Calculated properties

formula & space group & case & theory & remark & result \\
\hline
CaPtPdAl2 & P4/nmm, tetragonal & neutral vacant Ca site (Va_Ca), cell size N_atoms = 40 & OFR2 & - & density of electronic states g(E) within roughly 0.4 eV on either side of the Fermi level 0.466 states/eV per atom \\
Ge2SiC & Pm, monoclinic & In at the Si position (In_Si) (next to 3 C), 1 out of 6 & LDA & - & density of electronic states g(E) within roughly 0.4 eV on either side of the Fermi level 0.096 states/eV per atom \\
TaPt & Pmma, orthorhombic & - & HSEsol & - & density of electronic states g(E) within roughly 0.4 eV on either side of the Fermi level 0.588 states/eV per atom \\
LaCoBN & P4/nmm & - & vdW-DF-C09 & - & density of electronic states g(E) within roughly 0.4 eV on either side of the Fermi level 0.364 states/eV per atom \\
CoAl7 & P2/m, monoclinic & Cu at the Al position (Cu_Al) (site 2 of 5), 1 out of 28 & PBEsol & - & density of electronic states g(E) within roughly 0.4 eV on either side of the Fermi level 0.461 states/eV per atom \\
WReS3Se & - & atomically thin sheet & r2SCAN+SOC & - & density of electronic states g(E) within roughly 0.4 eV on either side of the Fermi level 0.386 states/eV per atom \\
Ti3NbN & Pm-3m & neutral N vacancy, 35-atom cell & PBEsol & - & density of electronic states g(E) within roughly 0.4 eV on either side of the Fermi level 0.799 states/eV per atom \\
ordered Ta0.5Nb0.5C & P-1, triclinic & - & PBEsol & - & density of electronic states g(E) within roughly 0.4 eV on either side of the Fermi level 0.338 states/eV per atom \\
D019 WCo3 & P63/mmc & Nb substituting for W, 1 in 6 & r2SCAN & - & density of electronic states g(E) within roughly 0.4 eV on either side of the Fermi level 0.593 states/eV per atom; spin polarisation near the Fermi level -4.38 %; net μ_spin per cell 8.668 Bohr magnetons; highest spin moment of any atom 0.683 Bohr magnetons \\
CoPtSn8 & C222, orthorhombic & - & r2SCAN & - & density of electronic states g(E) within roughly 0.4 eV on either side of the Fermi level 0.403 states/eV per atom \\
Ba2AgIn7 & P-4m2, tetragonal & neutral vacant In site (Va_In) (site 3 of 5), cell size N_atoms = 30 & rev-vdW-DF2 & - & density of electronic states g(E) within roughly 0.4 eV on either side of the Fermi level 0.405 states/eV per atom \\
V8Co3Pd9 & Cm, monoclinic & - & r2SCAN & doubtful & density of electronic states g(E) within roughly 0.4 eV on either side of the Fermi level 0.844 states/eV per atom; spin polarisation near the Fermi level 6.18 %; highest spin moment of any atom 1.499 Bohr magnetons \\